| Crystal | System | Functional | Transition level above valence band (+1/0) [eV] | Transition level above valence band (0/-1) [eV] | Transition level above valence band (-1/-2) [eV] |
|---|---|---|---|---|---|
| fluorite CaF2 | F-Na pair (F_i–Na_Ca) | PBE0 | 1.19 | 1.86 | 2.96 |